Q: What does GGA-PBEsol give for ordered Si₁.₅Ge₁.₅N₄ in C2 (remark: doubtful)?
A: The direction-averaged hole mass mh (harmonic mean) is 1.350 m_0.